Calculations on ZrNbAlGa3 (space group R3m) with PET-MAD-S 1.6 (machine-learned potential) yield a polycrystalline transverse sound velocity of 3.329 km s⁻¹ and a θ_D from the mean sound velocity of 435.4 K.
Calculations on LaAu4 (space group I4/mmm) with DFT-PBEsol yield a K_0 of 115 GPa.